Computed values

We ran RPA+ on HSE06's orbitals on diffusion of Si-site B via Si vacancies in diamond-cubic Si (q = -1, unpaired electrons: 2) (remark: The program warned of lost_moment; this method missed its lab check) and found that its migration energy E_m for 3D transport is 2.11 eV.
When the S self-interstitial in Sc2ZnS4 (No. 227) is calculated with r2SCAN with HSE06 band edges, the zero-phonon line energy E_ZPL for capture of an electron by the defect with charge +1 is 1.13 eV, the reorganisation energy λ for electron capture by a centre of charge +1 is 0.45 eV, the avg. phonon energy (e⁻ capture at q = +1) is 34 meV, the lower bound to the Huang-Rhys S factor for electron capture at a centre in charge state +1 is 13.0, the classical ΔE_b for nonradiative electron capture at charge +1 is 0.26 eV and the emission peak energy for radiative electron capture in charge state +1 is 0.69 eV.
When the (110) face of Bi2O6Se (No. 68) (O termination above Bi) is calculated with DFT (r2SCAN), the mean tensile surface stress (τ_11 + τ_22)/2 is -0.1 N/m.
We ran DFT (r2SCAN) on the (001) face of Cs4B9S9 (No. 2) (Cs termination above S) and found that its surface energy per unit area is 0.16 J/m^2.